Calculated properties

DFT-r2SCAN predicts that a Ba8 O24 Pb1 Zn15(100) slab [Fmm2] has an E$_{surf}$ of 0.72 J/m².

DFT-r2SCAN gives a Ca3 Ge3 Zn2(010) slab [Cmcm] an E$_{surf}$ of 0.60 J/m².

DFT-r2SCAN gives a Cd1 O3 Zn2(110) slab [Cmc2$_{1}$] an E$_{surf}$ of 1.07 J/m².

DFT-r2SCAN gives a La1 Ni2 Si1(10-17) slab [R-3m] (no spin) an E$_{surf}$ of 1.41 J/m².

r²SCAN+rVV10 predicts that a Mg$_{2}$Ni$_{3}$Si Laves phase(10-17) slab (no spin) has an E$_{surf}$ of 2.19 J/m².

DFT-r2SCAN gives a Cu8 Li3(201) slab [P-1] an E$_{surf}$ of 1.23 J/m².

DFT-r2SCAN predicts that an Al1 O4 Ta1(011) slab [P2/c] has an E$_{surf}$ of 1.29 J/m².

r²SCAN+rVV10 predicts that a Ge6 Ni4 Sc5(013) slab [Immm] (no spin) has an E$_{surf}$ of 1.67 J/m².

DFT-PBEsol gives an Ag2 Hg1 Se4 Sn1(010) slab [Pmn2$_{1}$] an E$_{surf}$ of 0.15 J/m².

DFT-r2SCAN gives a Cu2 Ga3 Mg1(015) slab [Immm] an E$_{surf}$ of 1.00 J/m².

DFT-r2SCAN gives a Ca2 Cu3 Ge5(001) slab [Ibam] an E$_{surf}$ of 0.82 J/m².

r²SCAN+rVV10 predicts that the (10-10) surface of Bi4SnS7 [P-3m1] (remark: perhaps lowered by a distortion) has an E$_{surf}$ of 0.37 J/m².

DFT-r2SCAN predicts that a Ge1 Ir1 Mg1(101) slab [Pnma] has an E$_{surf}$ of 1.24 J/m².

DFT-r2SCAN predicts that a Cs16 F15 O1(10-11) slab [R-3m] (remark: perhaps lowered by a distortion) has an E$_{surf}$ of 0.22 J/m².

r²SCAN+rVV10 predicts that a Ge1 Hg1 Sb2(211) slab [I-42d] has an E$_{surf}$ of 0.52 J/m².

DFT-r2SCAN gives a B4 Rh8 Zn5(120) slab [Cmmm] an E$_{surf}$ of 1.84 J/m².

r²SCAN+rVV10 gives a Li1 Pt4 Sc3(103) slab [P4/mmm] an E$_{surf}$ of 1.67 J/m².

DFT-r2SCAN gives a Ba1 Ge3 Pt1(112) slab [I4mm] an E$_{surf}$ of 0.77 J/m².

r²SCAN+rVV10 gives an antiperovskite Ca$_{3}$PbO(110) slab [Pm-3m] (remark: may be polar) an E$_{surf}$ of 1.47 J/m².

DFT-r2SCAN predicts that a Ga2 Se1 Si1(120) slab [Pna2$_{1}$] has an E$_{surf}$ of 0.64 J/m².

RPBE gives a Hf1 Mn6 Sn6(20-21) slab [P6/mmm] an E$_{surf}$ of 1.02 J/m².

r²SCAN+rVV10 predicts that a hexagonal K$_{3}$Bi(10-11) slab [P6$_{3}$/mmc] has an E$_{surf}$ of 0.29 J/m².

DFT-r2SCAN gives a Be1 Mg15 S8 Te8(201) slab [C2] an E$_{surf}$ of 0.48 J/m².

DFT-r2SCAN gives the (21-31) surface of La3Ga5ZrO14 [P321] an E$_{surf}$ of 1.24 J/m².